{"compound": "defect complex of an oxygen vacancy and an added nitrogen atom near the a-HfO2/a-InGaZn4O7 heterointerface", "system": "depth in a-InGaZn4O7 = 2.7 Å, relative to interface 1", "method": "hybrid DFT (HSE06)", "remark": "one site in one model; this method missed its lab check", "isotropic N-14 hyperfine coupling of the atom with the most spin (charge state 0) [MHz]": 28.6}
{"compound": "gaseous InMe2(OH)", "method": "PBE0-D3(BJ)", "dipole moment [D]": 2.46, "HOMO energy [eV]": -7.47, "calculated HOMO-LUMO gap [eV]": 6.70, "zero-point energy [kJ/mol]": 220.1, "standard entropy at 298 K [J/(mol K)]": 373, "harmonic wavenumber of the strongest infrared band [cm-1]": 568}